DFT results

PET-OMAD-S (machine-learned potential) predicts that TaRu3Ge2 [P4/mmm] has a softest optical mode frequency at q = 0 (negative if unstable) of 73.78 cm^-1.

TM gives a bromine-on-sulfur substitution in CsYbS2 [P6_3/mmc] (1 of 16 replaced) a mean density of states in a window of roughly ±0.4 eV centred on EF of 0.176 states/eV per atom.

B3LYP gives Sb4SeTe5 [P2/m] a strong-absorption onset (α = 10 μm⁻¹) of 1.301 eV, a R at 589 nm of 62.06 %, a refractive index n (λ = 589 nm) of 6.194, a 589 nm extinction coefficient of 3.681, a refractive index n (λ = 193 nm) of 0.828 and a 193 nm extinction coefficient of 1.588.

DFT (r2SCAN) predicts that Ge substituting for Si in CaAl2Si2 [P63/mmc] (1 in 12) has a mean density of states in a window of roughly ±0.4 eV centred on EF of 0.143 states/eV per atom.

DFT (r2SCAN) gives a neutral Sc vacancy (next to 3 Al, 7 Ga and 3 Pt) in Sc2Pt2Ga3Al [Cm] (32-atom cell) an average outward breathing displacement of the defect's nearest neighbours of -0.056 Å and a maximum host-atom displacement of 0.206 Å.

hybrid DFT (HSE06) predicts that ZrTiCoPd [P4mm] has a calculated band-gap energy of 0.0 eV.

r2SCAN+rVV10 predicts that a potassium-on-cesium substitution in CsCaAt3 [P6_3/mmc] (1 of 6 replaced) (remark: doubtful: it includes the strain energy of another functional's geometry) has an energy of substitution of 0.7 eV.

DFT (PBEsol) gives a neutral germanium vacancy in LaIrGe [P6_3/mmc] (periodic cell with 24 atoms) a mean density of states in a window of roughly ±0.4 eV centred on EF of 0.782 states/eV per atom.

r2SCAN+D3(BJ)+SOC predicts that a 2D sheet of VPtSe3Te [Pm] (1-layer slab) (remark: doubtful) has an electron affinity χ of 5.3 eV.

DFT (r2SCAN) gives CdInGaGeN4 [I-4] an electron effective mass of 0.11 m_e.

MACE-MPA-0 (machine-learned potential) gives ordered Sr3Si0.25Ge0.75O [Pm] a compression modulus of 48 GPa.

BEEF-vdW predicts that LuCu2O4 [I41/a] has a mean density of states in a window of roughly ±0.4 eV centred on EF of 0.363 states/eV per atom, a spin polarisation near the Fermi level of 37.84 % and a highest spin moment of any atom of 0.254 Bohr magnetons.